Simulation summary

compound	space group	system	method	remark	result
In$_2$Ti$_9$Zn	P4/mmm	neutral titanium-site vacancy (site 4 of 4), 24-atom supercell	r2SCAN+SOC	-	near-Fermi-level density of states (DOS, window half-width ≈ 0.4 eV) 1.248 states/eV per atom
ClFRb(001) slab	I4/mmm	thickness t = 9.2 Å	r2SCAN meta-GGA	-	computed band gap 3.48 eV
AsH$_2$Rb$_4$SbSn$_2$	Pm	-	B1WC	doubtful: it includes the strain energy of another functional's geometry	excess enthalpy over a mechanical mixture of P21/m Rb$_2$SbSnH and P21/m Rb$_2$AsSnH 5.780 meV/atom
PbS$_2$Sn	P$\bar{1}$	neutral tin-site vacancy, pure-element reservoirs, 32-atom supercell	HSE06 hybrid DFT	doubtful: it includes the strain energy of another functional's geometry	formation enthalpy 0.53 eV
Fe$_5$Ir	Cmmm	-	PBEsol+DMFT	-	computed band gap 0.00 eV
CaMg2AsBi	P3m1	P substituting for Bi, 1 in 9	DD-r2SCANH	-	computed largest energy gap near the Fermi level 1.691 eV; computed energy gap between occupied and unoccupied states 1.691 eV
VTeI	P21/m	-	PBEsol+SOC	doubtful	m$_h$* (harmonic average over directions) 2.644 mₑ
Ti5Ni4P4	P-1	neutral Ti vacancy (4-fold site), 26-atom cell	r2SCAN meta-GGA	-	mean radial shift ⟨Δr⟩ of the defect's first neighbours (negative if inward) 0.013 Å; greatest distance moved by any host atom 0.047 Å
Al$_2$As$_7$GaIn$_4$	R3m	neutral indium-site vacancy (site 3 of 4), 42-atom supercell	r2SCAN+D4	doubtful: the moment doesn't fit the electron count, so bands are partly filled on this k-mesh	net μ$_{spin}$ per cell 0.555 μB; maximum local spin moment 0.117 μB
Te$_5$Ti	Cmcm	-	HISS	doubtful	near-Fermi-level density of states (DOS, window half-width ≈ 0.4 eV) 0.117 states/eV per atom
AlRu$_2$Si(110) slab	P4/mmm	thickness t = 8.3 Å	DFT-LDA	doubtful	near-Fermi-level density of states (DOS, window half-width ≈ 0.2 eV) 0.639 states/eV per atom
O$_6$Rh$_2$Sr	P$\bar{3}$1m	-	TPSS	-	net magnetic moment μ 0.28 μB per atom
HgLi$_2$Se$_4$Si	I$\bar{4}$2m	-	HSE06 hybrid DFT	-	computed band gap 2.20 eV
AgAu$_5$Sb	P4/mmm	-	r2SCAN meta-GGA	-	unit-cell edge length a 4.050 Å; lattice parameter c 8.393 Å
Pd$_6$Sb$_3$Y$_2$	P31m	tin substitutional on antimony, 1 out of 9	HSE06 hybrid DFT	-	near-Fermi-level density of states (DOS, window half-width ≈ 0.4 eV) 0.349 states/eV per atom
Rb2Zn3S4	Ibam	Te substituting for S, 1 in 16	r2SCAN meta-GGA	-	substitution energy 1.05 eV
Mg$_3$N$_2$	P6$_3$/mmc	-	HSE06 hybrid DFT	-	cell volume per atom 12.5 A^3/atom
CHf$_2$O$_2$Zr$_4$	C2/m	-	LAK	doubtful: it includes the strain energy of another functional's geometry	excess enthalpy over a mechanical mixture of P$\bar{3}$1m Zr$_6$CO$_2$ and P$\bar{3}$1m Hf$_6$CO$_2$ -1.808 meV/atom
BaMgO$_7$Si$_2$Sr	P2$_1$	-	HSE06 hybrid DFT	-	formation energy -3.13 eV per atom
Cr$_4$W(110) slab	I4/m	thickness t = 9.2 Å	DFT (PBEsol)	-	specific surface energy 3.72 J/m2
O$_4$RhTa	P2/c	manganese substitutional on rhodium, 1 out of 4	HSE06 hybrid DFT	doubtful: it includes the strain energy of another functional's geometry	substitution energy -2.25 eV
Ni$_2$Rh$_3$	I4/mmm	neutral nickel-site vacancy, 25-atom supercell	r2SCAN meta-GGA	doubtful: the cells may be in different spin or electronic states, so their differences needn't come from the stated change	near-Fermi-level density of states (DOS, window half-width ≈ 0.4 eV) 1.603 states/eV per atom
SiSnTe$_3$	P$\bar{3}$1m	isolated sheet, 2-layer slab	DFT-LDA	-	work function 5.03 eV
As$_5$Bi$_3$Se$_{12}$	Pm	-	r2SCAN meta-GGA	-	m$_h$* (harmonic average over directions) 1.087 mₑ
CuS$_4$Sn$_2$	I4$_1$/amd	silver substitutional on copper, 1 out of 4	OFR2	doubtful: it includes the strain energy of another functional's geometry	substitution energy 0.38 eV
As$_3$Ga$_5$NP	Cm	-	DFT (PBEsol)	-	lowest zone-centre optic mode frequency (negative when imaginary) 65.85 cm⁻¹
AsBiCaO$_6$	P312	-	MACE-MPA-0 (machine-learned potential)	-	cell volume per atom 13.6 A^3/atom
Co$_3$Ir$_3$Rh$_3$TaV$_2$	P$\bar{1}$	-	SevenNet-l3i5 (machine-learned potential)	-	K$_0$ 249 GPa
Au$_2$Ga$_2$Sn(0001) slab	P6$_3$/mmc	thickness t = 12.8 Å	r2SCAN+SOC	doubtful	near-Fermi-level density of states (DOS, window half-width ≈ 0.2 eV) 0.407 states/eV per atom
zincblende MgSe	-	chromium substitutional on magnesium, 1 out of 27	PBEsol+DMFT	-	maximum PM-phase persistent d-shell moment 3.918 μB; max. instantaneous d moment 3.972 μB
Au6AgSn8	R-3	(11-20) surface, 8.1 Å film	rev-vdW-DF2	-	computed band gap 0.00 eV
CaMnOS(100) slab	Cmc2$_1$	thickness t = 7.5 Å	r2SCAN+rVV10	not the ground state	net magnetic moment μ 1.25 μB per atom